Crystal; Symmetry; Case; Functional; Result
La3TlN; Pm-3m; temperature: 1200; PET-MAD, by classical dynamics at 300 K; linear thermal expansivity at room temperature by molecular dynamics using a universal machine-learned force field 13.1 ×10⁻⁶ K⁻¹
Cs3LaI4Br2; P21/c, no. 14; -; r2SCAN+rVV10; E_f -1.88 eV/atom